Simulation summary

Within transition-state theory on optB88-vdW//r2SCAN+rVV10, the reaction HfCp(OMe)3 → C8H13HfO3* + H* (by C-H scission; HfCp(OMe)3 = (cyclopentadienyl)trimethoxohafnium) at a full inhibitor layer of acetylacetone (enol) (bound by Hacac → C5H7O2* + ½ H2; 2.7 per nm²), less one molecule per cell, on bare W(110) (1.48 nm² cell, gas at 10 Pa) (remark: not checked against measurements; from a constrained structure, not a true saddle; other bonds change too; with estimated vibrations) is found to have a log10 of the net rate per site in s⁻¹, ignoring competing reactions (150 °C) of -0.7, a log10 of the net rate per site in s⁻¹, ignoring competing reactions (250 °C) of 1.0 and a log10 of the net rate per site in s⁻¹, ignoring competing reactions (350 °C) of -0.3.
The reaction Ru(tmm)(CO)3 → Ru(tmm)(CO)2* + CO (Ru(tmm)(CO)3 = tricarbonyl(trimethylenemethane)ruthenium) at a full inhibitor layer of benzotriazole (bound by benzotriazole + OH* → C6H4N3* + H2O; 2.1 per nm²), less one molecule per cell, on amorphous SiO2 with 4.1 OH per 100 Å² of surface (A = 1.45 nm², P = 10 Pa) was studied in transition-state theory on rev-vdW-DF2//r2SCAN+rVV10 (remark: not checked against measurements; a lower path may exist; from a constrained structure, not a true saddle; one patch of a glass that a learned potential made; the reference layer relaxed to a lower form; the slab has a lower form; with estimated vibrations), where its log10 of the net rate per site in s⁻¹, ignoring competing reactions (150 °C) equals -20.2, its log10 of the net rate per site in s⁻¹, ignoring competing reactions (250 °C) equals -16.7 and its log10 of the net rate per site in s⁻¹, ignoring competing reactions (350 °C) equals -14.3.
Within harmonic transition-state theory on r2SCAN+rVV10//rev-vdW-DF2, the reaction H2O* + O* → 2 OH* on Si-terminated NiSi2(111) (remark: the same calculation in rev-vdW-DF2 missed its lab check on barriers) is found to have a log10 of the forward rate constant in s⁻¹ (200 °C, per site at unit coverages) of 12.0, a log10 of the forward rate constant in s⁻¹ (300 °C, per site at unit coverages) of 12.1, a log10 of the forward rate constant in s⁻¹ (400 °C, per site at unit coverages) of 12.1 and a log10 of the backward rate constant in s⁻¹ (300 °C, per site at unit coverages) of -7.2.
Within DFT-r2SCAN, an O atom (bonded to 1 In and 2 Ga; 2.74 Å from the defect) at an O vacancy holding one H (charge +1; as H on metal; the missing O was bonded to 2 Ga and 1 Zn; nearest metals Ga at 1.8 Å, Zn at 2.0 Å, Ga at 2.7 Å, Zn at 3.1 Å and Zn at 3.6 Å) in InGaZnO4 in a low-density amorphous state at 5.24 g/cm³ (remark: such values missed their lab check; a learned potential made the glass) is found to have a quadrupole coupling C_Q of ¹⁷O of 5.14 MHz and a field-gradient asymmetry η of 0.38.
Within ωB97M-V//ωB97X-D3(BJ), the gas-phase dissociative electron attachment e⁻ + NsBu2 → CH3CH2CHNCH(CH3)CH2CH3 + CH3⁻ (parent molecule: di-sec-butylaminyl radical) (remark: not checked against measurements) is found to have a thermochemical threshold energy at 0 K of 0.77 eV.
the reaction Si(CF3)Cl3(g) + e⁻ → SiCl3(g) + CF3⁺(g) + 2e⁻ was studied in ωB97M-V//ωB97X-D3(BJ) (remark: not checked against measurements), where its thermochemical threshold energy at 0 K equals 12.63 eV.
Within DFT-HSE06, C in an interstitial position adjacent to C in an interstitial position in c-silicon (charge -1, spin 1/2, about Cs symmetry, nucleus: C with 3 Si at 1.79 to 1.86 Å, part of the defect and with the most spin) is found to have a principal ¹³C hyperfine value (smallest in size) of 1.90 MHz, a principal ¹³C hyperfine value (middle in size) of 3.16 MHz, a principal ¹³C hyperfine value (largest in size) of 155 MHz and a core-polarization part of the isotropic ¹³C hyperfine coupling of -59.8 MHz.
Within PBEsol on r2SCAN geometries, an excess Cu atom in non-crystalline Ta39Al14N47 (largest-void insertion with ionic relaxation, mean of the per-site values) (remark: not checked against measurements; a learned potential made the glass) is found to have a solution energy (against bulk Cu) of 1.24 eV.
An O atom (neighbours In at 2.09 Å (which has 5 O), In at 2.13 Å (4 O), Zn at 2.17 Å (4 O), In at 2.39 Å (5 O); 1.39 Å from the defect) at an O vacancy (charge +2; the missing O was bonded to 4 In; nearest metals In at 2.1 Å, In at 2.4 Å, In at 2.6 Å, In at 2.6 Å and Zn at 3.4 Å) in amorphous 10:1:1 indium-gallium-zinc oxide (broadened by 1 eV, energy scale aligned to the experimental peak of ZnO) was studied in r2SCAN with a full core hole (remark: not checked against measurements; a learned potential made the glass), where its peak cross-section of the O K-edge absorption (1st of 3 peaks) equals 1.28 Mb, its peak cross-section of the O K-edge absorption (2nd of 3 peaks) equals 0.66 Mb and its peak cross-section of the O K-edge absorption (3rd of 3 peaks) equals 0.35 Mb.
Within scalar-relativistic CCSD(T), a free pair of neutral carbon and indium atoms (lowest potential curve found, separated-atom asymptote set to zero) (remark: not checked against measurements) is found to have an interaction energy (1.6 Å apart) of 1.265 eV, an interaction energy (1.8 Å apart) of -1.358 eV and an interaction energy (2 Å apart) of -2.465 eV.
Within rev-vdW-DF2//r2SCAN+rVV10, the reaction C4H9S* + NH3 → BuSH + NH2* at a full inhibitor layer of butanethiol (bound by BuSH → C4H9S* + ½ H2; 5.7 per nm²) on bare ruthenium(0001) (1.57 nm² supercell) (remark: r2SCAN+rVV10 missed its lab check on layers' densities and losses; a higher saddle may lie on the way; includes a rearrangement of the surface) is found to have an activation barrier (from the adsorbed state) of 1.31 eV.
Within r2SCAN + Landauer transport, bcc Mo asymmetric Σ75 (3 -4 0)/(2 -11 10) GB, 52.2° misorientation, with interstitial O (ML-potential energy ranking 42 of 142 (1 = lowest energy), solute loading 0.67 atoms per nm²) (remark: this method missed its lab check on pure metals' clean boundaries) is found to have a specific resistance added to the clean boundary's of 0.042 fΩ m², a specific resistance of 0.986 fΩ m², a mean electron reflection probability (incident from the (3 -4 0) grain) of 54.1 %, a mean electron reflection probability (incident from the (2 -11 10) grain) of 53.4 % and a Landauer conductance per area of 0.5448 ×10¹⁵ S/m².
Within B2GP-PLYP-D3(BJ)//ωB97X-D3(BJ), dissociative electron ionisation of an isolated SnClI2 molecule into SnClI⁺, atomic iodine and 2 outgoing electrons (remark: not checked against measurements) is found to have a thermochemical threshold energy at 0 K of 10.08 eV.
the SiH adlayer on the Si-terminated (10-11) surface of hexagonal MoSi2 (surface cell area 1.07 nm²) was studied in optB88-vdW//rev-vdW-DF2 (remark: not checked against measurements), where its mean formation energy per adsorbate (0.9 per nm², against SiH4(g) and H2(g)) equals -0.71 eV, its mean formation energy per adsorbate (3.7 per nm², against SiH4(g) and H2(g)) equals -0.61 eV, its mean formation energy per adsorbate (5.6 per nm², against SiH4(g) and H2(g)) equals -0.44 eV, its mean formation energy per adsorbate (7.5 per nm², against SiH4(g) and H2(g)) equals -0.40 eV, its mean formation energy per adsorbate (9.4 per nm², against SiH4(g) and H2(g)) equals -0.29 eV and its mean formation energy per adsorbate (11.2 per nm², against SiH4(g) and H2(g)) equals -0.20 eV.
A Hf vacancy in monoclinic hafnium oxide (total spin moment of 1 μB in the -3 charge state and 0 μB in the -4 charge state) was studied in DFT-r2SCAN (remark: one charge is never the lowest (negative U); from an extrapolated curve; such barriers missed their lab check, and real ones can be far lower), where its Marcus capture barrier (electron capture at charge -3) equals 1.10 eV.
O on N's site in h-BN (P63/mmc) (at the measured lattice, charge 0, spin 1/2, about Cs symmetry, nucleus: N with 3 B at 1.43 to 1.46 Å, 3.88 Å from the atom with the most spin, mean of 2 alike) was studied in DD-PBE0 on HSE06 geometries (remark: the sign means little, as η is near 1), where its quadrupole coupling eQVzz/h of ¹⁴N equals -0.20 MHz.
Within r2SCAN+rVV10//rev-vdW-DF2, CH3C(CH)NC adsorbed on Ni(111) (remark: the same calculation in rev-vdW-DF2 missed its lab check) is found to have a formation energy (against CH4(g), NH3(g) and H2(g)) of 5.31 eV.
a free pair of neutral nitrogen and arsenic atoms (for the lowest-energy unrestricted determinant found) was studied in scalar-relativistic r2SCAN, where its net number of unpaired spins (0.125 Å apart) equals 2, its net number of unpaired spins (0.15 Å apart) equals 2, its net number of unpaired spins (0.2 Å apart) equals 2, its net number of unpaired spins (0.25 Å apart) equals 2, its net number of unpaired spins (0.3 Å apart) equals 2 and its net number of unpaired spins (0.35 Å apart) equals 0.00.
Within ωB97X-D3(BJ), the gas-phase protolysis RhH(CO)4 + HI → RhI(CO)4 + H2 is found to have a reaction entropy at 298 K and 1 bar of -27.9 J/(mol K) and a zero-point contribution to the reaction enthalpy of -6.9 kJ/mol.
Within DFT-HSE06, Ga on the N site in wurtzite gallium nitride (P6_3mc) (charge 0, spin 1, about C3v symmetry, nucleus: Ga with 3 N at 1.96 to 1.97 Å and 1 Ga at 2.22 Å, 2.22 Å from the atom with the most spin) (remark: the isotropic part lacks core polarization) is found to have a principal ⁶⁹Ga hyperfine value (smallest in size) of -76.8 MHz, a principal ⁶⁹Ga hyperfine value (middle in size) of -76.8 MHz and a principal ⁶⁹Ga hyperfine value (largest in size) of -81.0 MHz.
a free pair of neutral aluminum and bismuth atoms (classical trajectories on the repulsive branch of the lowest potential curve found, at the stated c.m. energy) was studied in scalar-relativistic PBE0 (remark: not checked against measurements), where its momentum-transfer cross section (at 100 eV) equals 4.23 Å², its momentum-transfer cross section (at 300 eV) equals 2.59 Å², its momentum-transfer cross section (at 1000 eV) equals 1.36 Å² and its momentum-transfer cross section (at 3000 eV) equals 0.676 Å².
Within RPBE, H at the coincidence boundary between Mo (110) and hexagonal wurtzite AlN (000-1) terminated by N (area per solute 0.84 nm², supercell with 6:5 surface cells, rotation angle 19.5°, in-plane strains in AlN of 1.4% and -0.6%) (remark: the same calculation in r2SCAN missed its lab check; an idealized interface, with no sites tried inside the AlN) is found to have a Rice-Wang change in the work of separation per solute atom (negative if embrittling) (solute on the Mo fracture surface) of -0.80 eV.
Within PBE0-D3(BJ), the gas-phase reaction YCl2(NMe2) → YCl2 + NMe2 is found to have a Y-N distance to the leaving ligand in the reactant of 2.090 Å, a total Wiberg-Mayer bond order to the leaving ligand of 1.02, a relaxed force constant of the bond that breaks of 270 N/m, a Bader charge on the leaving ligand in the reactant of -0.61 e and an electronic dissociation energy to unrelaxed fragments of 369 kJ/mol.
a free pair of neutral sodium and tungsten atoms (lowest potential curve found, separated-atom asymptote set to zero) was studied in scalar-relativistic PBE0 (remark: not checked against measurements; lacks spin-orbit coupling, which matters here), where its interaction energy (0.9 Å apart) equals 144.0 eV, its interaction energy (1 Å apart) equals 95.33 eV, its interaction energy (1.1 Å apart) equals 63.54 eV, its interaction energy (1.2 Å apart) equals 42.01 eV, its interaction energy (1.3 Å apart) equals 28.19 eV and its interaction energy (1.4 Å apart) equals 19.16 eV.
Within RPBE//rev-vdW-DF2, Al(C2H5)2(CH3) adspecies on the Al termination of Al3Ta(110) (remark: the same calculation in rev-vdW-DF2 missed its lab check) is found to have an adsorption energy (negative if bound) of -0.15 eV and a formation energy (against Al(s), CH4(g) and H2(g)) of 3.86 eV.
A Zn-for-Sn substitution adjacent to an O vacancy in tetragonal rutile tin dioxide (charge 0, atom: O with 2 Sn at 2.00 to 2.02 Å and 1 Zn at 2.10 Å, 2.1 Å from the defect) was studied in HSE06 ΔSCF on r2SCAN geometries (remark: such values missed their lab check), where its core-level O 1s binding-energy shift (relative to the perfect crystal) equals -0.91 eV.
Within optB88-vdW//rev-vdW-DF2, the reaction 3/2 [Al(N(CH3)2)3]2(g) + Ni(CH2CHCH2)2(g) + 5/2 H2(g) → NiAl(s) + 2 Al(CH2CHCH2)(N(CH3)2)2(g) + 5 HN(CH3)2(g) (remark: this method missed its lab check, putting depositions too far uphill) is found to have an electronic reaction energy of 2.66 eV, a reaction free energy with each gas at 1 bar (200 °C) of 0.46 eV, a reaction free energy with each gas at 1 bar (300 °C) of -0.06 eV and a reaction free energy with each gas at 1 bar (400 °C) of -0.58 eV.
the gas-phase formation of Ni(CH2CHCH2)(NH2NH) and CH3CHCH2 from Ni(CH2CHCH2)2 and N2H4 by protonolysis was studied in transition-state theory with Eckart tunneling on PW6B95-D3(BJ)//ωB97X-D3(BJ) (remark: the same calculation in ωB97M-V missed its lab check on rates), where its log10 of the rate constant in cm³ molecule⁻¹ s⁻¹ (100 °C, high-pressure limit) equals -23.8, its log10 of the rate constant in cm³ molecule⁻¹ s⁻¹ (200 °C, high-pressure limit) equals -21.8, its log10 of the rate constant in cm³ molecule⁻¹ s⁻¹ (300 °C, high-pressure limit) equals -20.5 and its log10 of the rate constant in cm³ molecule⁻¹ s⁻¹ (400 °C, high-pressure limit) equals -19.5.
an isolated pair of neutral O and As atoms (lowest electronic state found, head-on collision, by centre-of-mass energy) was studied in scalar-relativistic MP2 (remark: not checked against measurements), where its distance of closest approach (at 1000 eV) equals 0.4039 Å and its distance of closest approach (at 3000 eV) equals 0.2594 Å.
Within DFT-HSE06, a vacancy of O in HfZrO4 (Pc) (an ordered alloy, in its lowest form at each charge) (remark: not checked against measurements) is found to have a lowest principal value of the elastic dipole (positive if it expands the crystal) (charge +2, Fermi level at the valence band top) of -5.1 eV, a middle principal value of the elastic dipole (positive if it expands the crystal) (charge +2, Fermi level at the valence band top) of 3.9 eV and a highest principal value of the elastic dipole (positive if it expands the crystal) (charge +2, Fermi level at the valence band top) of 5.0 eV.
the gas-phase silylation Cu(acac)2 + SiH4 → Cu(SiH3)(acac) + Hacac (Hacac: acetylacetone (enol), acac: acetylacetonate) was studied in ωB97M-V//ωB97X-D3(BJ), where its Eckart tunneling factor at the highest transition state (100 °C) equals 3.5, its Eckart tunneling factor at the highest transition state (200 °C) equals 2.2, its Eckart tunneling factor at the highest transition state (300 °C) equals 1.7 and its Eckart tunneling factor at the highest transition state (400 °C) equals 1.5.
Mg substituting for one Co atom at a depth of 0.1 Å in Co/Si-terminated CoSi(100) (Mg displaced from the lattice site after relaxation) was studied in r2SCAN+rVV10 on rescaled rev-vdW-DF2 geometries (remark: the same calculation in rev-vdW-DF2 missed its lab check on pure metals; the slab may have a lower magnetic state), where its segregation energy (from the like site 4.3 Å deep, negative if this site is favored) equals -2.24 eV.